First-principles data

When NaZnPO4 (C2) is calculated with DFT-r2SCAN, the net spin moment is 0.00 μ_B/atom. We ran r2SCAN+rVV10 on CaMn7O12 (Im-3) and found that its net spin moment is 1.35 μ_B/atom. We ran r2SCAN+rVV10 on monoclinic Y6C2I7 (C2/m, No. 12) and found that its net spin moment is 0.05 μ_B/atom. When tetragonal LiGdCuBr5 (I-4, No. 82) is calculated with r2SCAN+rVV10, the net spin moment is 0.00 μ_B/atom. When orthorhombic CoNiSi (Pnma, No. 62) is calculated with DFT-r2SCAN (remark: the magnetic order is undecided), the net spin moment is 0.00 μ_B/atom. When monoclinic NaTiF4 (P21/c, No. 14) is calculated with r2SCAN+U, the net spin moment is 0.00 μ_B/atom. When K2SO4 (Cmcm) is calculated with DFT-PBE, the net spin moment is 0.00 μ_B/atom. We ran r2SCAN+U on K2MnIrO6 (Fm-3m) and found that its net spin moment is 0.12 μ_B/atom. We ran DFT-r2SCAN on rhombohedral K2HgPdF6 (R-3, No. 148) and found that its net spin moment is 0.00 μ_B/atom. We ran DFT-r2SCAN on trigonal SrPbFe4O8 (P31m, No. 157) and found that its net spin moment is 0.00 μ_B/atom. When tetragonal Pb2ThO4 (P4/nmm, No. 129) is calculated with r2SCAN+rVV10, the net spin moment is 0.00 μ_B/atom. When tetragonal LiTbMgCd4 (I-4m2, No. 119) is calculated with DFT-r2SCAN (remark: 4f moments left out), the net spin moment is 0.00 μ_B/atom. When monoclinic Mn3FeO4F4 (C2, No. 5) is calculated with r2SCAN+U, the net spin moment is 0.58 μ_B/atom. We ran DFT-r2SCAN on orthorhombic Ti3BiN (Cmcm, No. 63) and found that its net spin moment is 0.00 μ_B/atom. When monoclinic RaSrTh2O6 (P21/m, No. 11) is calculated with DFT-r2SCAN, the net spin moment is 0.00 μ_B/atom. We ran r2SCAN+rVV10 on monoclinic UO2Cl (C2/m, No. 12) and found that its net spin moment is 0.00 μ_B/atom. We ran DFT-r2SCAN on K4(CO3)(O2) (Cm) and found that its net spin moment is 0.00 μ_B/atom. We ran r2SCANh on monoclinic Sr3UO6 (tristrontium uranate) (P21/c, No. 14) and found that its net spin moment is 0.00 μ_B/atom. When CaBeSiO4 (Cc) is calculated with DFT-r2SCAN, the net spin moment is 0.00 μ_B/atom. When cubic Sr2VSiO6 (Fm-3m, No. 225) is calculated with DFT-r2SCAN (remark: the magnetic order is undecided), the net spin moment is 0.10 μ_B/atom. We ran DFT-r2SCAN on monoclinic Pb4CuO5 (C2/m, No. 12) and found that its net spin moment is 0.00 μ_B/atom. When hexagonal Lu5Rh3 (P63/mcm, No. 193) is calculated with DFT-r2SCAN (remark: the magnetic order is undecided), the net spin moment is 0.07 μ_B/atom. We ran DFT-PBE on cubic La2MnI (Fd-3m, No. 227) and found that its net spin moment is 0.65 μ_B/atom. When FrCs2Cd3As3 (P-62m) is calculated with HSEsol, the net spin moment is 0.00 μ_B/atom.